{"compound": "SiMe3(NMe2) adsorbed on GaN(10-10), with one F on each top Ga and one H on each top N", "system": "coverage 1.01 per nm², intact", "method": "ωB97M-V//r2SCAN+rVV10", "remark": "not checked against measurements", "adsorption energy E_ads (negative = exothermic) [eV]": -0.77}
{"compound": "ZnEt2 adsorbed on Ge(111), with one Cl on each top Ge atom", "system": "coverage 0.80 per nm², intact", "method": "RPBE-D3//r2SCAN+rVV10", "remark": "not checked against measurements; at best metastable, as a reacted form is lower in r2SCAN+rVV10", "adsorption energy E_ads (negative = exothermic) [eV]": -0.35}
{"compound": "EtSH adsorbed on amorphous Ta2O5 with 4.7 OH per nm²", "system": "coverage 0.79 per nm², intact", "method": "ωB97M-V//r2SCAN+rVV10", "remark": "not checked against measurements; one small patch, and a learned potential made the glass; the surface is metastable, as it has a lower form", "adsorption energy E_ads (negative = exothermic) [eV]": -0.95}
{"compound": "GeH4 adsorbed on Si(111) with monolayer CH3 termination of the top Si atoms", "system": "coverage 0.87 per nm², intact", "method": "r2SCAN+rVV10", "remark": "not checked against measurements", "adsorption energy E_ads (negative = exothermic) [eV]": -0.15}
{"compound": "MoCl5/r-TiO2(110) (clean)", "system": "coverage 0.87 per nm², intact", "method": "ωB97M-V//r2SCAN+rVV10", "remark": "not checked against measurements; depends on the slab's thickness; at best metastable, as a reacted form is lower in r2SCAN+rVV10", "adsorption energy E_ads (negative = exothermic) [eV]": -1.06}
{"compound": "Ru(Me-amd)2(CO)2 adsorbed on Ru(0001) precovered with 13.2 Al per nm²", "system": "1.59 nm² cell, Me-amd: N,N'-dimethylacetamidinate", "method": "r2SCAN+rVV10//rev-vdW-DF2", "remark": "the same calculation in rev-vdW-DF2 missed its lab check on clean surfaces; the search may have missed a lower arrangement of the layer", "E_ads (negative if bound) [eV]": -2.31}
{"compound": "EtOH adsorbed on α-quartz SiO2(0001) with 9.7 F per nm²", "system": "coverage 0.70 per nm², intact", "method": "rev-vdW-DF2//r2SCAN+rVV10", "remark": "not checked against measurements", "adsorption energy E_ads (negative = exothermic) [eV]": -0.41}
{"compound": "chd adsorbed on Mo/Si-terminated tetragonal MoSi2(110)", "system": "chd: 1,3-cyclohexadiene", "method": "r2SCAN+rVV10//rev-vdW-DF2", "remark": "the same calculation in rev-vdW-DF2 missed its lab check", "E_ads (negative if bound) [eV]": -2.09, "formation energy (reference species: CH4(g), H2(g)) [eV]": 5.31}
{"compound": "Co(tmeda)Cl2 adsorbed on Si-terminated CoSi2(111) precovered with 2.7 N(CH3)2 per nm²", "system": "1.49 nm² cell, tmeda: tetramethylethylenediamine", "method": "RPBE//rev-vdW-DF2", "remark": "the same calculation in rev-vdW-DF2 missed its lab check on clean surfaces; a bond is so stretched that an adsorbate may be little more than its pieces; includes a transfer of charge that depends on the cell, and is probably overstated", "E_ads (negative if bound) [eV]": 1.02}
{"compound": "adsorption of ZrCl4 on fluorinated wurtzite ZnO(0001) carrying 5.6 bridging F per square nanometre", "system": "coverage 0.92 per nm², intact", "method": "r2SCAN+rVV10", "remark": "not checked against measurements; the slab has an unscreened polarization field; at best metastable, as a reacted form is lower in r2SCAN+rVV10; a bond of the surface opens", "adsorption energy E_ads (negative = exothermic) [eV]": -2.97}
{"compound": "SiCl4 adsorbed on Ni-terminated δ-Ni2Si(100) (axes b < a < c) precovered with 22.9 Ni per nm²", "system": "1.05 nm² cell", "method": "r2SCAN+rVV10//rev-vdW-DF2", "remark": "the same calculation in rev-vdW-DF2 missed its lab check on clean surfaces; may include the slab's own magnetism", "E_ads (negative if bound) [eV]": -1.08, "adsorption energy relative to that on the clean surface (positive = destabilized) [eV]": 0.06}
{"compound": "SiH3N(CH3)2 adsorbed on the Si-terminated (10-12) face of TaSi2 after preadsorption of 3.9 N(CH3)2 species per nm²", "system": "1.53 nm² cell", "method": "r2SCAN+rVV10//rev-vdW-DF2", "remark": "the same calculation in rev-vdW-DF2 missed its lab check on clean surfaces; an adsorbed state may be short-lived; it may split as it lands", "E_ads (negative if bound) [eV]": -0.41}